ZrTiNi2Pd2 in Cmmm, 1 + 1 superlattice | DFT (r2SCAN) | mean separation ⟨d⟩ between palladium and its 10 closest neighbors: 2.730 Å